DFT results

Cu3In2GaS3Se3 in P31m | PW91 (remark: doubtful: it includes the strain energy of another functional's geometry) | energy of mixing from CuInSSe and CuGaSSe in the P3m1 structure -3.689 meV/atom